{"formula": "Zn4S3Te", "sg": "Cm", "case": "P = 8 GPa", "xc": "GGA-PBE", "electron effective mass [electron masses]": 0.18}
{"formula": "ScInGa2Se6", "sg": "R3", "xc": "WC", "electron effective mass [electron masses]": 0.07}
{"formula": "Ba2ZrTiO6", "sg": "P4/mmm", "xc": "r²SCAN", "remark": "doubtful", "electron effective mass [electron masses]": 0.75}
{"formula": "In4AlN5", "sg": "R-3m", "xc": "optB88-vdW", "electron effective mass [electron masses]": 0.13}
{"formula": "AlIn2Ga3N6", "sg": "Cm", "case": "uniaxially strained by +1.5% along [100], zero transverse strain", "xc": "DFT-LDA", "electron effective mass [electron masses]": 0.14}
{"formula": "ZrMoO5", "sg": "Pm", "case": "-1% biaxial strain in the (010) plane", "xc": "GGA-PBE", "remark": "doubtful: the k-points may have missed a band edge, or a crossing of bands", "electron effective mass [electron masses]": 0.88}
{"formula": "MgB2SnO6", "sg": "R-3", "xc": "DFT-LDA", "electron effective mass [electron masses]": 0.69}
{"formula": "Ga7PAs6", "sg": "R3m", "case": "-3.6% biaxial (0001) strain at constant perpendicular cell length", "xc": "PBE+D3(BJ)", "electron effective mass [electron masses]": 0.06}
{"formula": "CdPbO2", "sg": "P4mm", "xc": "vdW-DF-C09", "electron effective mass [electron masses]": 0.57}
{"formula": "KScSiO4", "sg": "P63", "case": "lattice parameters set to KAlSiO4 values", "xc": "GGA-PBEsol", "electron effective mass [electron masses]": 0.56}
{"formula": "SnGeC2", "sg": "Cm", "case": "(001) in-plane biaxial strain of -0.5%", "xc": "r²SCAN", "electron effective mass [electron masses]": 0.18}
{"formula": "Cu4In3GaO8", "sg": "P2/m", "case": "+1% [100] uniaxial strain", "xc": "GGA-PBEsol", "electron effective mass [electron masses]": 0.48}
{"formula": "alpha-quartz SiO2", "sg": "P3121", "case": "+1.5% biaxial strain in the (0001) plane", "expt.": "SiO2 (amorphous): electron mass = 0.5 m_e (film, tunnelling effective mass, thermally grown thin oxide, Fowler-Nordheim tunnelling)", "xc": "PBE+D4", "electron effective mass [electron masses]": 0.50}
{"formula": "In3GaSe4", "sg": "P3m1", "case": "uniaxially strained by +1% along [0001], zero transverse strain", "xc": "PBE+D3(BJ)", "electron effective mass [electron masses]": 0.08}
{"formula": "Bi4Ti3O12 (bismuth titanate)", "sg": "C2/m", "case": "P = 12 GPa", "xc": "GLLB-SC", "electron effective mass [electron masses]": 0.76}
{"formula": "wurtzite AlN", "sg": "P63mc", "case": "+0.5% uniaxial strain along [0001]", "xc": "GGA-PBE", "electron effective mass [electron masses]": 0.30}